DFT results

- BaNiCu2 (R-3m): PBEsol ρ0λ averaged over transport directions 13.71 10⁻¹⁶ Ω m², ab-plane ρ × λ 10.93 10⁻¹⁶ Ω m², c-axis resistivity–mean free path product 27.89 10⁻¹⁶ Ω m², ν (Hill average) 0.333
- InAl2P3 (I-4m2), under an applied pressure of 6 GPa: PBEsol lowest zone-centre optic mode frequency (negative when imaginary) 74.70 cm⁻¹, κl,avg (300 K) 24.08 W/m·K, lattice thermal conductivity perpendicular to the c axis at 300 K 28.18 W/m·K, orientation-averaged phonon thermal conductivity at 300 K for isotopically pure material 24.12 W/m·K
- Mg2Sr (Fd-3m): HSE06 lowest zone-centre optic mode frequency (negative when imaginary) 103.0 cm⁻¹
- delafossite LaCuO2, under uniaxial strain of +3% in the [11-20] direction: MACE-MPA-0 (machine-learned potential) energy relative to the unstrained structure 5.763 meV atom⁻¹, uniaxial stress (+ tensile, − compressive) 3.330 GPa
- orthorhombic LaScO3 (Pnma), +2.4% uniaxial strain along [010]: r2SCAN energy relative to the unstrained structure 4.633 meV atom⁻¹, uniaxial stress (+ tensile, − compressive) 4.513 GPa
- Ti2NbMo5 (C2/m): PBEsol (remark: without LO-TO splitting) highest-frequency Γ mode without LO–TO splitting 306 cm⁻¹
- YZrN2 (R-3m): r2SCAN a-axis lattice constant 3.324 Å, lattice constant c 16.48 Å, ρ 6.572 g/cm³, mean nearest-neighbour (NN) spacing 2.332 Å
- Mg2YSi2 (P4/mmm): PBEsol density of states N(E) averaged over approximately EF ± 0.4 eV 0.327 states/eV per atom